Calculated properties

According to AM05, orthorhombic intermetallic Ca3Ag2 [Immm, No. 71] has a N(E) within ~0.2 eV of EF of 0.739 states/eV per atom. At the rVV10 level, SrAlPd2Ga [I-4m2] (on the lattice of SrMgPd2Ga) shows a N(E) within ~0.2 eV of EF of 0.507 states/eV per atom. At the r2SCAN+rVV10 level, LaFeSb2 [P4/nmm] (remark: not the ground state; doubtful) shows a N(E) within ~0.2 eV of EF of 0.662 states/eV per atom. According to HSEsol, tetragonal intermetallic ZrIn3 [I4/mmm, No. 139] (biaxially strained by +1.2% in the (001) plane) has a N(E) within ~0.2 eV of EF of 0.312 states/eV per atom, an average band velocity magnitude at EF of 7.351 10⁵ m/s, a total energy per atom referenced to zero strain of 3.701 meV per atom and an average in-plane stress (tensile positive) of 2.432 GPa. At the PBEsol level, monoclinic intermetallic VPt [P2_1/m, No. 11] (remark: doubtful: it relaxed to a cell whose proportions differ from the given one's by over 8%) shows a N(E) within ~0.2 eV of EF of 0.960 states/eV per atom and an average band velocity magnitude at EF of 3.192 10⁵ m/s. According to LDA (VWN), YSn2N3 [I4/mmm] has a N(E) within ~0.2 eV of EF of 0.300 states/eV per atom. According to MS-PBEl, monoclinic Al1 As3 In3 N1 [Cm, No. 8] has a N(E) within ~0.2 eV of EF of 0.083 states/eV per atom. According to r2SCAN+SOC, tetragonal intermetallic Nb3Sc2Zn [P4/mmm, No. 123] has a N(E) within ~0.2 eV of EF of 0.952 states/eV per atom. At the HSE06 level, hexagonal intermetallic ZrPd2Mg [P6_3/mmc, No. 194] shows a N(E) within ~0.2 eV of EF of 0.529 states/eV per atom. According to PBEsol, orthorhombic intermetallic W2IrRu [Cmmm, No. 65] has a N(E) within ~0.2 eV of EF of 0.758 states/eV per atom, an average band velocity magnitude at EF of 5.571 10⁵ m/s, an isotropic shear modulus μ (Hill approximation) of 173.8 GPa, a VRH-averaged elastic modulus E of 447.3 GPa, a polycrystalline Poisson's ratio ν (Hill average) of 0.287 and a longitudinal acoustic velocity (polycrystalline average) of 5.574 km/s. At the HSE03 level, tetragonal intermetallic LaIrGa5 [P4/mmm, No. 123] shows a N(E) within ~0.2 eV of EF of 0.292 states/eV per atom, an isotropic shear modulus μ (Hill approximation) of 57.85 GPa, a VRH-averaged elastic modulus E of 143.2 GPa, a second-order elastic constant C11 of 184.6 GPa, a second-order elastic constant C12 of 35.88 GPa and a second-order elastic constant C13 of 51.74 GPa. At the SG4 level, ZrTi3Si4 [Cm] (-1% uniaxial strain along [100]) shows a N(E) within ~0.2 eV of EF of 0.391 states/eV per atom, a total energy per atom referenced to zero strain of 0.885 meV per atom and an axial stress under uniaxial loading (tensile positive) of -1.650 GPa. According to r2SCAN+SOC, tetragonal intermetallic YAu2Ga2 [I4/mmm, No. 139] has a N(E) within ~0.2 eV of EF of 0.441 states/eV per atom. According to LAK, tetragonal potassium silver copper oxide (KAg2CuO2) [I4/mmm, No. 139] (same cell size and shape as KNa2CuO2) has a N(E) within ~0.2 eV of EF of 0.058 states/eV per atom. According to PBEsol, tetragonal osmium aluminum silicide (Os4Al3Si) [P4/mmm, No. 123] (same cell size and shape as Fe4Al3Si) has a N(E) within ~0.2 eV of EF of 0.440 states/eV per atom. At the MS-PBEl level, orthorhombic molybdenum titanium silicide (Mo2TiSi3) [Amm2, No. 38] (uniaxial [010] strain of +0.75%) shows a N(E) within ~0.2 eV of EF of 0.147 states/eV per atom, a total energy per atom referenced to zero strain of 0.735 meV per atom and an axial stress under uniaxial loading (tensile positive) of 2.385 GPa. According to r2SCAN+SOC, monoclinic niobium tungsten vanadium carbide (Nb2WVC4) [Cm, No. 8] has a N(E) within ~0.2 eV of EF of 0.598 states/eV per atom. According to LDA, cubic titanium ruthenium boride (TiRu3B) [Pm-3m, No. 221] has a N(E) within ~0.2 eV of EF of 0.577 states/eV per atom. According to r2SCAN, Ga3Al2N2As3 [I-4m2] (on the lattice of Ga3Al2N2P3) has a N(E) within ~0.2 eV of EF of 0.062 states/eV per atom. At the HISS level, tetragonal intermetallic Ta2V2WCr [P4mm, No. 99] shows a N(E) within ~0.2 eV of EF of 0.834 states/eV per atom. According to LDA, tetragonal titanium tantalum antimonide (Ti2TaSb) [P4/mmm, No. 123] (same cell size and shape as Ti2TaBi) has a N(E) within ~0.2 eV of EF of 0.709 states/eV per atom and an average band velocity magnitude at EF of 3.392 10⁵ m/s. At the r2SCAN level, trigonal lanthanum yttrium oxide (La2YO3) [P-3m1, No. 164] (biaxially strained by +2.4% in the (0001) plane) shows a N(E) within ~0.2 eV of EF of 0.418 states/eV per atom, a total energy per atom referenced to zero strain of 9.545 meV per atom and an average in-plane stress (tensile positive) of 4.208 GPa. At the r2SCAN level, tetragonal intermetallic Mn4Co3Ni [P4/mmm, No. 123] shows a N(E) within ~0.2 eV of EF of 0.625 states/eV per atom, a spin polarisation of the electronic states near the Fermi level of 83.70 % and a largest local spin magnetic moment μ_spin of 3.471 μB. At the r2SCAN+rVV10 level, trigonal S1 Te5 Zr3 [P3m1, No. 156] shows a N(E) within ~0.2 eV of EF of 0.199 states/eV per atom, an isotropic shear modulus μ (Hill approximation) of 19.85 GPa, a VRH-averaged elastic modulus E of 48.29 GPa, a second-order elastic constant C11 of 81.60 GPa, a second-order elastic constant C12 of 17.43 GPa and a second-order elastic constant C13 of 10.71 GPa.